When orthorhombic cadmium metaborate (CdB$_2$O$_4$) (space group Cccm) (under uniaxial strain of +0.8% in the [100] direction) is calculated with HSE06+BSE, the BSE refractive index at 589 nm is 1.879.
When tetragonal ZnGa$_2$GeN$_4$ (space group I$\bar{4}$2m) is calculated with HSE06+BSE, the BSE refractive index at 589 nm is 2.430.
When chalcopyrite MgSiN2 (space group I-42d) is calculated with HSE06+BSE, the BSE refractive index at 589 nm is 2.136.
We ran G0W0+BSE on I<sub>3</sub>K<sub>2</sub>Rb (space group P-3m1) and found that its BSE refractive index at 589 nm is 1.732.
We ran HSE06+BSE on rhombohedral MgY$_2$SnO$_6$ (space group R$\bar{3}$) and found that its BSE refractive index at 589 nm is 2.064.
When CsK2Br3 (space group Immm) (at 6 GPa) is calculated with G0W0+BSE, the BSE refractive index at 589 nm is 1.775.
We ran HSE06+BSE on ordered Ba0.5Sr0.5HfO3 (space group R3) and found that its BSE refractive index at 589 nm is 2.033.
When Ruddlesden-Popper barium orthostannate (space group I4/mmm) ((001) in-plane biaxial strain of +1.6%) is calculated with HSE06+BSE, the BSE refractive index at 589 nm is 2.145.
We ran HSE06+BSE on MgZn3O4 (space group P-43m) (at 2 GPa) and found that its BSE refractive index at 589 nm is 2.129.
We ran HSE06+BSE on cubic FrCdCl$_3$ (space group Pm$\bar{3}$m) (+2.25% [110]/[001] shear strain) and found that its BSE refractive index at 589 nm is 2.021.
We ran G0W0+BSE on Li5TlO4 (space group P2/m) and found that its BSE refractive index at 589 nm is 2.028.
We ran HSE06+BSE on tetragonal magnesium sulphide (MgS) (space group P4/nmm) and found that its BSE refractive index at 589 nm is 2.355. In the lab, MgS (halite structure, Fm-3m) shows a refractive index of 2.27 (at 589 nm).
When rhombohedral GaAsO$_3$ (space group R3m) is calculated with HSE06+BSE, the BSE refractive index at 589 nm is 2.108.
We ran HSE06+BSE on 4H-ZnS (space group P63mc) (+1.2% uniaxial strain along [11-20]) and found that its BSE refractive index at 589 nm is 2.565. When unstrained ZnS (zincblende, F-43m) is measured, the refractive index is 2.37 (average index).
When MgZnO2 (space group Pmmn) (+1.5% biaxial strain in the (100) plane) is calculated with HSE06+BSE, the BSE refractive index at 589 nm is 1.986.
When Li2SiS3 (space group Cc) is calculated with HSE06+BSE, the BSE refractive index at 589 nm is 2.271.
When LiZn2InO4 (space group I-42m) is calculated with G0W0+BSE, the BSE refractive index at 589 nm is 2.082.
When tetragonal ordered Ga$_{0.5}$Al$_{0.5}$N (space group P4/mmm) is calculated with HSE06+BSE, the BSE refractive index at 589 nm is 2.529.
We ran HSE06+BSE on cubic carbon (C) (space group Fd$\bar{3}$m) (uniaxially strained by -1.5% along [110], zero transverse strain) and found that its BSE refractive index at 589 nm is 2.510. When unstrained C (diamond, Fd-3m) is measured, the refractive index is 2.38 (295 K, at 3 GHz).
When trigonal AlB$_2$N$_3$ (space group P3m1) is calculated with HSE06+BSE, the BSE refractive index at 589 nm is 2.206.
When orthorhombic AlBN$_2$ (space group Pmc2$_1$) ((100) in-plane biaxial strain of -3.6%) is calculated with HSE06+BSE, the BSE refractive index at 589 nm is 2.249.
When tetragonal strontium thioaluminate (SrAl$_2$S$_4$) (space group I422) is calculated with G0W0+BSE, the BSE refractive index at 589 nm is 2.228.
When AlScGe2O7 (space group C2) is calculated with HSE06+BSE, the BSE refractive index at 589 nm is 1.974.
We ran HSE06+BSE on trigonal Sr$_3$SeTe$_2$ (space group P$\bar{3}$m1) and found that its BSE refractive index at 589 nm is 2.721.